Computed values

formula	symmetry	method	result
Hg6K2S7	P-421m	DFT (r2SCAN)	electronic contribution to the dielectric constant 6.54; min. optical phonon freq. 14 1/cm; highest Γ-point phonon frequency including LO–TO splitting 360 1/cm; frequency of K vibrating in phase with its periodic images 90 1/cm
AuK5P2	P63/mmc	DFT (r2SCAN)	electronic contribution to the dielectric constant 5.25
Sr3LiSbO6	R-3c	DFT (r2SCAN)	electronic contribution to the dielectric constant 3.41; lowest zone-centre optical mode frequency 101 1/cm; highest Γ-point phonon frequency including LO–TO splitting 678 1/cm
ZnAgScAsP	P3m1	DFT (PBE)	electronic contribution to the dielectric constant 23.17; lowest zone-centre optical mode frequency 74 1/cm; highest Γ-point phonon frequency including LO–TO splitting 302 1/cm
AlCsSiS4	C2	DFT (r2SCAN)	electronic contribution to the dielectric constant 2.97
AgSbP2Se6	P21	DFT (r2SCAN)	electronic contribution to the dielectric constant 8.80; lowest zone-centre optical mode frequency 34 1/cm; highest Γ-point phonon frequency including LO–TO splitting 482 1/cm
Ti3Na2O7	P21/m	DFT (r2SCAN)	electronic contribution to the dielectric constant 4.18; lowest zone-centre optical mode frequency 69 1/cm; highest Γ-point phonon frequency including LO–TO splitting 955 1/cm; lowest polar phonon frequency 70 1/cm; birefringence Δn at zero frequency 3.73
α-P3N5	C2/c	hybrid DFT (HSE06)	electronic contribution to the dielectric constant 3.65; lowest zone-centre optical mode frequency 82 1/cm; highest Γ-point phonon frequency including LO–TO splitting 1555 1/cm